Simulation summary

r2SCAN+D3(BJ) gives a Cl(Se) center (site 1 of 2) in 4H(b)-tantalum(IV) selenide (1 in 24) a substitution energy of -0.67 eV.
Experiment gives GaSe (phase not stated) an electron affinity of 3.35 eV. PBEsol+D3 predicts that a 2D sheet of gamma′-gallium monoselenide (R-3m, #166) (3 layers) has an E_vac − E_CBM of 4.07 eV.
PET-OMAD-S (machine-learned potential) gives La2AgSi2 (C2/m) a Hill shear modulus of 41.30 GPa, a Hill-averaged Young's modulus of 102.8 GPa, a ν_VRH of 0.245, a polycrystalline P-wave velocity of 4.383 km s⁻¹, a vt (polycrystal) of 2.547 km s⁻¹ and a Debye temperature from elastic wave velocities of 295.6 K.
DFT (r2SCAN) predicts that In3Ga2SbAs4 (Cm, #8) has a mean bond length at the Ga site for 4-fold coordination of 2.516 Å.
r2SCAN+D3(BJ)-ATM predicts that the (10-10) surface of Ba3Se2Po (P-3m1) (12.3 Å film) has an E_vac − E_CBM of 2.48 eV.
M06-SX gives Cs3RbRhO4 (Cm, #8) a net spin moment of 0.33 μB per atom.
r2SCAN+D3(BJ) gives Rb3Ag3As2 (R-3m, #166) (remark: doubtful: it includes the strain energy of another functional's geometry) an E_f of -0.41 eV per atom.
optB88-vdW gives a Ta(Nb) center in a sheet of HfNb2Se6 (1 in 6) (remark: doubtful: it includes the strain energy of another functional's geometry) a substitution energy of -0.32 eV.